DFT results

polar orthorhombic (Pca21) Hf0.5Zr0.5O2 with La on 6.25% of the cation sites and F on 3.12% of the anion sites (zero external stress, random alloy modelled by one Hf15Zr15La2O62F2 SQS) was studied in hybrid DFT (HSE06) (remark: not checked against measurements), where its VRH bulk modulus equals 198 GPa and its shear modulus (Voigt–Reuss–Hill average) equals 101 GPa.
polar orthorhombic (Pca21) Hf0.5Zr0.5O2 with Al on 12.5% of the cation sites, Ge on 6.25% of the cation sites and compensating vacancies on 3.12% of the O sites (stress-free, one quasi-random Hf13Zr13Al4Ge2O62 cell) was studied in r²SCAN+rVV10 (remark: not checked against measurements; the polar phase is strongly distorted), where its VRH bulk modulus equals 154 GPa and its shear modulus (Voigt–Reuss–Hill average) equals 75 GPa.
the polar o-phase of ZrO2 (Pca2_1) with Sn substituting 6.25% of the cations and 1.56% of the O sites left vacant without charge compensation (zero external stress, random alloy modelled by one Zr30Sn2O63 SQS) was studied in DFT (r2SCAN) (remark: not checked against measurements), where its VRH bulk modulus equals 182 GPa and its shear modulus (Voigt–Reuss–Hill average) equals 97 GPa.
polar orthorhombic (Pca21) ZrO2 with Er on 6.25% of the cation sites and compensating vacancies on 1.56% of the O sites (stress-free, one quasi-random Zr30Er2O63 cell) was studied in DFT (PBEsol) (remark: not checked against measurements), where its VRH bulk modulus equals 204 GPa and its shear modulus (Voigt–Reuss–Hill average) equals 95 GPa.
Within DFT (LDA), Ce-doped polar orthorhombic Hf0.25Zr0.75O2 (Pca2₁) with Ce on 6.25% of cation sites (zero external stress, random alloy modelled by one Zr23Hf7Ce2O64 SQS) (remark: not checked against measurements) is found to have a VRH bulk modulus of 225 GPa and a shear modulus (Voigt–Reuss–Hill average) of 107 GPa.
Within r²SCAN+rVV10, t-phase Hf0.5Zr0.5O2 (P42/nmc) with 12.5% Sb (cation-site basis) and 3.12% compensating O vacancies (O-site basis) (zero external stress, random alloy modelled by one Hf14Zr14Sb4O62 SQS) (remark: not checked against measurements; the tetragonal cell is distorted, and is tetragonal only on average) is found to have a VRH bulk modulus of 194 GPa and a shear modulus (Voigt–Reuss–Hill average) of 68 GPa.
Ga,Sc-codoped polar orthorhombic (Pca2_1) ZrO2 with Ga on 6.25% and Sc on 6.25% of the cation sites and compensating vacancies on 3.12% of the O sites (zero external stress, random alloy modelled by one Zr28Ga2Sc2O62 SQS) was studied in DFT (r2SCAN) (remark: not checked against measurements; the polar phase is strongly distorted; uncertain, as one strain is very soft), where its VRH bulk modulus equals 188 GPa and its shear modulus (Voigt–Reuss–Hill average) equals 73 GPa.
Within r²SCAN+rVV10, polar orthorhombic (Pca21) HfO2 with Lu on 6.25% of the cation sites and Ta on 6.25% of the cation sites (stress-free, one quasi-random Hf28Lu2Ta2O64 cell) (remark: not checked against measurements) is found to have a VRH bulk modulus of 225 GPa and a shear modulus (Voigt–Reuss–Hill average) of 119 GPa.
Within DFT (r2SCAN), polar o-phase HfO2 with Zr replacing 25% of the cations plane by plane, in adjacent cation planes normal to its b axis (Hf24Zr8O64 supercell, cell shape and volume relaxed to zero stress) (remark: not checked against measurements) is found to have a VRH bulk modulus of 219 GPa and a shear modulus (Voigt–Reuss–Hill average) of 116 GPa.
Si-doped m-ZrO2 (space group P21/c), 3.12 cat.% Si, with uncompensated O vacancies at 1.56% of O sites (zero external stress, random alloy modelled by one Zr31SiO63 SQS) was studied in r²SCAN+rVV10 (remark: not checked against measurements), where its VRH bulk modulus equals 178 GPa and its shear modulus (Voigt–Reuss–Hill average) equals 78 GPa.
Within DFT (LDA), polar orthorhombic (Pca21) ZrO2 (stress-free) (remark: not checked against measurements) is found to have a VRH bulk modulus of 225 GPa and a shear modulus (Voigt–Reuss–Hill average) of 110 GPa.
polar orthorhombic (Pca21) ZrO2 with Y on 12.5% of the cation sites and F on 6.25% of the anion sites (zero external stress, random alloy modelled by one Zr28Y4O60F4 SQS) was studied in r²SCAN+rVV10 (remark: not checked against measurements), where its VRH bulk modulus equals 205 GPa and its shear modulus (Voigt–Reuss–Hill average) equals 100 GPa.